1. Fe8Pt6CoPd (P-1), at 20 GPa: r2SCAN meta-GGA density of electronic states g(E) within roughly 0.4 eV on either side of the Fermi level 0.502 states/eV per atom, near-EF spin polarization -50.12 %, maximum spin magnetic moment on a single atom 3.225 μB
2. tetragonal CoMgO2 (No. 123): PBEsol+DMFT (remark: not the ground state) maximum long-time d-shell magnetic moment in the paramagnetic phase 2.862 μB, largest instantaneous d-shell moment m_inst 2.884 μB
3. monoclinic Al5P2As2Sb (No. 5): M11 calculated smallest direct gap 6.239 eV
4. tetragonal Ni4ZrS4 (No. 121): GGA-PBEsol density of electronic states g(E) within roughly 0.2 eV on either side of the Fermi level 0.826 states/eV per atom, Voigt–Reuss–Hill shear modulus 25.13 GPa, E_VRH 70.31 GPa, elastic constant C11 153.7 GPa, elastic constant C12 87.09 GPa, elastic constant C13 103.2 GPa